{"compound": "CaPbTeS", "space_group": "P4/mmm", "method": "HSE06", "calculated band gap [eV]": 1.20}
{"compound": "Heusler AlCu₂Ti", "system": "Ca-on-Ti substitution, 1 in 8", "method": "LDA", "density of states within about 0.4 eV of the Fermi level [states/eV per atom]": 0.388}
{"compound": "zincblende BP", "space_group": "F4̄3m, cubic", "system": "(110) slab, 19.2 Å film", "method": "r2SCAN+rVV10", "remark": "doubtful: it includes the strain energy of another functional's geometry", "surface energy [J/m2]": 2.32}
{"compound": "AlC₂Cr₄In", "space_group": "P6̄m2, hexagonal", "system": "(112̄0) slab, 7.2 Å film", "method": "BEEF-vdW", "remark": "doubtful", "density of states within about 0.2 eV of the Fermi level [states/eV per atom]": 0.777, "spin polarisation near the Fermi level [%]": 14.29, "largest spin moment on one atom [μB]": 2.468}
{"compound": "Co₃Cu₄Ni₃", "space_group": "P3m1, trigonal", "system": "Ir-on-Co substitution (next to 9 Co and 3 Cu), 16.7% Ir", "method": "HSE12s", "remark": "doubtful: the cells may be in different spin or electronic states, so their differences needn't come from the stated change", "density of states within about 0.4 eV of the Fermi level [states/eV per atom]": 0.303, "spin polarisation near the Fermi level [%]": -23.84, "net spin moment of the cell [μB]": 16.84, "largest spin moment on one atom [μB]": 2.253}
{"compound": "AlCl₆Fr₂K", "space_group": "Fm3̄m, cubic", "method": "r²SCAN", "lattice constant a [Å]": 10.70}
{"compound": "FeGaPt₃", "space_group": "C2/c, monoclinic", "system": "(100) slab, 8.7 Å film", "method": "HISS", "density of states within about 0.2 eV of the Fermi level [states/eV per atom]": 0.347, "spin polarisation near the Fermi level [%]": -6.56, "largest spin moment on one atom [μB]": 3.606}
{"compound": "AlIn₃Pt₄Ta₄", "space_group": "P4̄3m, cubic", "method": "r²SCAN", "hole mass (harmonic mean over directions) [m_e]": 0.247, "shear modulus (Hill average) [GPa]": 76.96, "Young's modulus (Hill average) [GPa]": 201.9, "energy of mixing from TaPtAl and TaPtIn in the F-43m structure [meV/atom]": 1.509, "Poisson's ratio (Hill average)": 0.312, "longitudinal speed of sound in a polycrystal [km/s]": 4.613}
{"compound": "GeNi₂", "space_group": "P6₃/mmc, hexagonal", "system": "Ga-on-Ge substitution, 1 in 12", "method": "r²SCAN", "density of states within about 0.4 eV of the Fermi level [states/eV per atom]": 0.554}
{"compound": "B₄HfZr", "space_group": "P6/mmm, hexagonal", "system": "Ti-on-Zr substitution, 1 in 4", "method": "PET-MAD-S 1.6 (machine-learned potential)", "substitution energy [eV]": 0.19}
{"compound": "Ca₂NPdRh", "space_group": "P4/mmm, tetragonal", "system": "C-on-N substitution, 1 in 6", "method": "HSE06", "density of states within about 0.4 eV of the Fermi level [states/eV per atom]": 0.327}
{"compound": "As₃MnRh₆Si", "space_group": "P6̄m2, hexagonal", "system": "neutral antisite As on the Rh sublattice (4-fold site), 33-atom cell, from the pure elements", "method": "MACE-MPA-0 (machine-learned potential)", "formation energy [eV]": 2.44}
{"compound": "LiP", "space_group": "P2₁/c, monoclinic", "system": "Ca-on-Li substitution (9-fold site), 1 in 32", "method": "LDA", "calculated widest gap near the Fermi level [eV]": 0.674, "calculated gap between filled and empty levels [eV]": 0.000}
{"compound": "Pb₈ScZr₇", "space_group": "Cm, monoclinic", "method": "optB86b-vdW", "remark": "doubtful: it includes the strain energy of another functional's geometry", "energy of mixing from ScPb and ZrPb in the Pnma structure [meV/atom]": -1.189}
{"compound": "C₃Cr₂Y₂", "space_group": "C2/m, monoclinic", "method": "PBEsol", "calculated band gap [eV]": 0.00}
{"compound": "Rb2Li4Ac2BiSb3", "space_group": "Cm", "method": "r²SCAN", "remark": "doubtful", "mean electron effective mass [m_e]": 0.66}